When CsRb(O2)2 [C2/m] is calculated with HSE06 hybrid DFT, the computed band-gap energy is 2.0 eV.
We ran r2SCAN+rVV10 on monoclinic La4GeSeS2 [P2/m] (remark: metallic, and in good metals electrons carry most of the heat) and found that its K/G is 1.78, its longitudinal speed of sound is 4.74 km s⁻¹, its transverse sound velocity is 2.69 km s⁻¹, its average sound velocity is 2.99 km s⁻¹, its characteristic Debye temperature Θ is 295 K and its κph,min is 0.62 W/(m·K).
When hexagonal Na5V3F12 (sodium vanadium fluoride) [P-62m] is calculated with r2SCAN+U, the ⟨V_Bader⟩(Na) is 8.1 Å3, the ⟨V_Bader⟩(V) is 9.4 Å3 and the ⟨V_Bader⟩(F) is 14.4 Å3.
When MgPt2Zn6 [C2/m] is calculated with r2SCAN meta-GGA, the Pt 5d orbital occupancy per atom is 9.4, the platinum 5d band centre (filled states only, Fermi level at zero) is -3.68 eV, the Zn 3d orbital occupancy per atom is 10 and the zinc 3d band centre (filled states only, Fermi level at zero) is -7.81 eV.
When trigonal Zr3GaCN [P-3m1] is calculated with r2SCAN meta-GGA (remark: metallic, and in good metals electrons carry most of the heat), the K/G is 1.52, the longitudinal speed of sound is 6.81 km s⁻¹, the transverse sound velocity is 4.03 km s⁻¹, the average sound velocity is 4.46 km s⁻¹, the characteristic Debye temperature Θ is 536 K and the κph,min is 1.3 W/(m·K).
When tetragonal Na2HI [P4/nmm] is calculated with r2SCAN + SOC, the SOC-induced valence-band spin splitting is 0.00 meV, the valence-band spin-splitting coefficient α is 0.00 eV Å, the spin splitting ΔCB is 0.00 meV and the SOC-induced spin-splitting parameter α (conduction band) is 0.00 eV Å.
We ran r2SCAN meta-GGA on orthorhombic CaCu2Au10 intermetallic [Fmmm] and found that its (ρλ)_max (worst transport axis) is 16.7 ×10⁻¹⁶ Ω m².
When SrLaCoMnO6 [Cm] is calculated with r2SCAN+U, the EFG Vzz (Mn) is 2.04 ×10²¹ V/m², the asymmetry parameter of the electric field gradient at Mn is 0.06, the absolute value of eQV_zz/h at the manganese nucleus is 16.3 MHz and the position of the highest-frequency peak in the manganese NQR spectrum is 4.89 MHz.